Simulation summary

formula, space group, method, states at the Fermi level [per eV per atom]
Ag2AuBr6 (silver gold bromide), P2_1/c, r²SCAN+rVV10, 0.31
La-Mg-Ir compound La4Mg3Ir2, P2/m, DFT (r2SCAN), 0.64
LaRhPdSnSb, P4/nmm, DFT (r2SCAN), 0.49
Ca2Rh3Ir3B4 (calcium rhodium iridium boride), P2/m, DFT (r2SCAN), 0.17
Mn-Ni-Rh-Pt compound MnNiRhPt, Pmmm, DFT (r2SCAN), 0.69
Ca2Cu4AlSi3 (calcium copper aluminum silicide), P-4m2, DFT (r2SCAN), 0.35
Sc-Mg-Zr-Rh compound Sc2MgZrRh4, R-3m, DFT (r2SCAN), 0.26
GaCr2O6 (gallium chromium oxide), P4_2/mnm, r²SCAN+U, 0.31